First-principles data

According to OFR2, Ag2Cu4BiAsSe8 in Amm2 (remark: doubtful: it includes the strain energy of another functional's geometry) has an energy of formation of -0.13 eV per atom. At the PET-OMat-S (machine-learned potential) level, a neutral Ga vacancy (site 3 of 3) in Ga5N2As3 in C2 (30-atom cell, from the pure elements) shows a defect formation energy of 3.14 eV. At the N12 level, a (110) slab of RuIr$_{4}$Co$_{3}$ in P4/mmm (7.5 Å thick film) shows a density of states within about 0.2 eV of the Fermi level of 1.619 states/eV per atom, a spin polarisation near the Fermi level of -14.35 % and a largest spin moment on one atom of 1.436 μB. At the r2SCAN+SOC level, the (100) surface of Ba5Sr4 in I4/mmm (21.5 Å film) shows a density of states within about 0.2 eV of the Fermi level of 1.415 states/eV per atom. According to r2SCAN, Co substituting for Pd in Pt6PdAl in P4/mmm (1 in 4) has a lattice constant a of 3.906 Å, a lattice constant c of 7.795 Å, a mean distance from the doped site to its 12 nearest neighbours of 2.753 Å and a change in volume per atom of -0.490 %. According to r2SCAN, Ni substituting for Pt (site 1 of 4) in Mg2ZrPt9 in P4/mmm (1 in 18) has a substitution energy of 0.71 eV. At the optPBE-vdW level, TaRh$_{2}$ in C2/m shows a volume of 15.5 Å³ per atom. At the BLYP level, the (100) surface of MgCdSSe in Pmn21 (8.3 Å film) shows an electron affinity of 3.62 eV. At the r2SCAN+D3(BJ) level, a Na substitutional on Ni in O1-NiO$_{2}$ in P$\bar{3}$m1 (1 out of 9) shows a lattice constant a of 2.823 Å, a mean distance from the doped site to its 6 nearest neighbours of 2.103 Å and a change in volume per atom of -4.222 %. According to PBEsol+SOC, Hf$_{2}$ZrPt$_{3}$Al$_{3}$ in Amm2 has a computed band gap of 0.00 eV. At the SCAN level, BC$_{2}$V$_{6}$ in R$\bar{3}$ (remark: doubtful: it includes the strain energy of another functional's geometry) shows an energy of mixing from CV2 and BV2 in the P-3m1 structure of 2.008 meV/atom. At the PBEsol level, P substituting for O (next to 2 Ru) in Ca2Ru2O7 in I41/amd (1 in 28) shows a substitution energy of 4.27 eV.